Computed values

Q: What does r2SCAN+rVV10 give for the reaction Si-H* + SiMe3(NMe2) → Si-SiMe3* + HNMe2 (SiMe3(NMe2) = (dimethylamino)trimethylsilane) on Si(100)-(2×1), with one OH and one H on each dimer, and every OH on the same side of the row (1.18 nm² cell)?
A: The length of the new Si-Si bond in the product is 2.37 Å.

Q: What does r2SCAN+rVV10 give for the reaction SiH2Cl2(g) → SiH2Cl* + Cl* (dissociative adsorption; SiH2Cl goes to the Si atom and Cl to the Ge atom) at neighbouring atoms of two dimers in one row (bare Si and bare Ge) on H-terminated Si(001)-(2×1) except at the reaction site (periodic surface cell, 2.36 nm²)?
A: The length of the newly formed Si-Si bond in the product is 2.35 Å and the length of the newly formed Cl-Ge bond in the product is 2.19 Å.